Computed values

- ordered Mg₀.₅Cd₀.₅O in Pmmn, (100) surface plane, 9.4 Å film: rVV10 electron affinity (EA) 4.69 eV